When monoclinic PbCd3S4 in Cm (on the lattice of PbCd3Se4) is calculated with DFT (r2SCAN), the wavenumber of the lowest-lying optical phonon at the Brillouin zone centre (negative if imaginary) is 34.84 cm-1. We ran hybrid DFT (HSE06) on tetragonal BaRuAs in P4/nmm and found that its wavenumber of the lowest-lying optical phonon at the Brillouin zone centre (negative if imaginary) is 63.01 cm-1.